First-principles data

| compound | space group | method | result |
|---|---|---|---|
| orthorhombic CsSeCN | Pnma | r²SCAN+rVV10 | mean atomic volume 27 A^3/atom |
| monoclinic RbKAs2S4 | C2 | r²SCAN+rVV10 | me* 0.68 m_0 |
| tetragonal LaAsO4 | I4_1/amd | r2SCAN meta-GGA | first-order pressure coefficient of the electronic gap 38.3 meV/GPa; theoretical volumetric deformation potential of the energy gap -4.35 eV; theoretical slope of the minimum direct gap vs. ln(V/V0) -5.16 eV; bulk modulus under hydrostatic loading 113 GPa |
| tetragonal LaRu2Ga2C | P4/mmm | r2SCAN meta-GGA | lanthanum 5d occupation number per atom 2.2; barycentre of the filled part of the La 5d band referenced to the Fermi energy -3.10 eV; lanthanum 4f occupation number per atom 0.2; barycentre of the filled part of the La 4f band referenced to the Fermi energy -1.97 eV; ruthenium 4d occupation number per atom 7.1; barycentre of the filled part of the Ru 4d band referenced to the Fermi energy -3.17 eV |